DFT results

Task: estimate the DFT-r2SCAN result for Nb2ZnAl3 intermetallic (P6_3/mmc).
Answer: magnitude of C_Q(Zn) 6.28 MHz, position of the highest-frequency peak in the zinc NQR spectrum 1.88 MHz, electric field gradient V_zz at Al 0.36 ×10²¹ V/m², electric field gradient asymmetry η at the aluminum nucleus 0.29, magnitude of C_Q(Al) 1.26 MHz and position of the highest-frequency peak in the aluminum NQR spectrum 0.372 MHz

Task: estimate the DFT-r2SCAN result for BaRuOF4 (Pbcm).
Answer: magnitude of C_Q(Ru) 120 MHz, position of the highest-frequency peak in the ruthenium NQR spectrum 35.2 MHz, electric field gradient V_zz at O 7.16 ×10²¹ V/m², electric field gradient asymmetry η at the oxygen nucleus 0.54, magnitude of C_Q(O) 4.43 MHz and position of the highest-frequency peak in the oxygen NQR spectrum 1.26 MHz

Q: What does DFT-r2SCAN give for Ca2PtAl3 (P63/mmc)?
A: The magnitude of C_Q(Al) is 5.05 MHz and the position of the highest-frequency peak in the aluminum NQR spectrum is 1.51 MHz.

Q: What does DFT-r2SCAN give for Sc3Ir3Ge2Si (P-62m)?
A: The magnitude of C_Q(Ge) is 23.8 MHz, the position of the highest-frequency peak in the germanium NQR spectrum is 3.97 MHz, the electric field gradient V_zz at Si is -1.54 ×10²¹ V/m² and the electric field gradient asymmetry η at the silicon nucleus is 0.00.

Task: estimate the DFT-r2SCAN result for ScCoB4 (scandium cobalt boride) (Pbam).
Answer: magnitude of C_Q(Co) 40.3 MHz and position of the highest-frequency peak in the cobalt NQR spectrum 8.37 MHz

Task: estimate the r2SCAN+rVV10 result for C10H9NO5S (P-1).
Answer: magnitude of C_Q(S) 9.75 MHz and position of the highest-frequency peak in the sulfur NQR spectrum 4.91 MHz

Q: What does r2SCAN+rVV10 give for LiTlHfCl6 (lithium thallium hafnium chloride) (P-31c)?
A: The magnitude of C_Q(Cl) is 12.4 MHz and the position of the highest-frequency peak in the chlorine NQR spectrum is 6.30 MHz.

Task: estimate the r2SCAN+U result for Mg2MnF6 (magnesium manganese fluoride) (P-31m).
Answer: magnitude of C_Q(Mn) 2.02 MHz, position of the highest-frequency peak in the manganese NQR spectrum 0.607 MHz, electric field gradient V_zz at F -5.15 ×10²¹ V/m² and electric field gradient asymmetry η at the fluorine nucleus 0.78

Task: estimate the r2SCAN+rVV10 result for K6OS2 (P2_1/c).
Answer: magnitude of C_Q(S) 3.84 MHz and position of the highest-frequency peak in the sulfur NQR spectrum 2.16 MHz

Task: estimate the DFT-r2SCAN result for ZnHfN2 (zinc hafnium nitride) (I4_1/amd).
Answer: magnitude of C_Q(Hf) 219 MHz, position of the highest-frequency peak in the hafnium NQR spectrum 47.0 MHz, electric field gradient V_zz at N 3.53 ×10²¹ V/m², electric field gradient asymmetry η at the nitrogen nucleus 0.73, magnitude of C_Q(N) 1.74 MHz and position of the highest-frequency peak in the nitrogen NQR spectrum 1.62 MHz

Q: What does DFT-r2SCAN give for ScZrS2 (scandium zirconium sulfide) (R3m)?
A: The magnitude of C_Q(Zr) is 3.52 MHz and the position of the highest-frequency peak in the zirconium NQR spectrum is 1.06 MHz.

Task: estimate the DFT-r2SCAN result for BaLaCuS3 (barium lanthanum copper sulfide) (Pnma).
Answer: magnitude of C_Q(La) 18.3 MHz, position of the highest-frequency peak in the lanthanum NQR spectrum 3.68 MHz, electric field gradient V_zz at Cu 3.23 ×10²¹ V/m², electric field gradient asymmetry η at the copper nucleus 0.03, magnitude of C_Q(Cu) 17.2 MHz and position of the highest-frequency peak in the copper NQR spectrum 8.59 MHz